First-principles data

When a N antisite on the O site (NO) in sinoite (Si2N2O) (charge +1, spin 1, about Cs symmetry, nucleus: Si with 4 N at 1.69 to 1.77 Å, 1.77 Å from the atom with the most spin, mean of 2 alike) is calculated with PBEsol on HSE06 geometries (remark: HSE06, which gave the structure, may spread the hole too far; the isotropic part lacks core polarization), the isotropic ²⁹Si hyperfine coupling a is 18.7 MHz and the axial ²⁹Si hyperfine coupling b (A∥ = a + 2b) is -0.32 MHz.